Simulation summary

crystal & space group & case & method & remark & total spin magnetic moment of the cell [μ_B] & maximum local spin moment [μ_B] \\
\hline
Cu2Al2S3Te & C2 & Sb substituting for Te, 1 in 4 & r²SCAN & - & 1 & 0.199 \\
Cs2KIrO6 & Fm-3m & F substituting for O, 1 in 24 & PBEsol & doubtful & 0.250 & 0.085 \\
ScNiAlO$_{4}$ & Imma, orthorhombic & neutral O vacancy (2-fold site), 28-site supercell & N12 & not the ground state; doubtful: the moment doesn't fit the electron count, so bands are partly filled on this k-mesh & 6.265 & 1.439 \\
Mg$_{2}$Zn$_{5}$S$_{7}$ & R3m, rhombohedral & neutral Zn vacancy (site 1 of 5), 42-site supercell & PBEsol+D3 & doubtful: the moment doesn't fit the electron count, so bands are partly filled on this k-mesh & 1.758 & 0.413 \\
ferroelectric LiNbO3 & R3c & Se substituting for Nb, 1 in 8 & PBEsol & - & 0.926 & 0.126 \\
ZnN$_{6}$ & C2, monoclinic & Au incorporated on the Zn sublattice, 25% Au substitution & BLYP+U & - & 1 & 0.375 \\
Al$_{4}$P$_{2}$AsSb & I-4, tetragonal & neutral P vacancy (site 1 of 2), 40-site supercell & LAK & - & 1 & 0.043 \\
BaOsTeO$_{6}$ & P312, trigonal & neutral O vacancy, 27-site supercell & rSCAN & - & 4 & 1.827 \\
Al$_{8}$NP$_{7}$ & P-4m2, tetragonal & neutral N vacancy, 64-site supercell & LDA & doubtful & 0.113 & 0.003 \\
hafnium titanate & Pnc2, orthorhombic & neutral Hf vacancy, 24-site supercell & r²SCAN & - & 4 & 0.777 \\
PdSe2O5 & C2/c & Cu substituting for Pd, 1 in 4 & vdW-DF-C09 & - & 1 & 0.516 \\
Ga$_{6}$Al$_{2}$P$_{3}$As$_{5}$ & Pm, monoclinic & neutral As vacancy (site 1 of 5), 32-site supercell & TASK & doubtful & 0.333 & 0.062 \\